Simulation summary

grain-boundary Ag in fcc Cu (Σ7 twist, (111) plane), area per solute atom of 1.16 nm²
functional: r2SCAN
remark: not checked against measurements
free-surface segregation energy from a substitutional site in bulk Cu (negative if bound) (solute at its most stable site on either fracture surface): -0.60 eV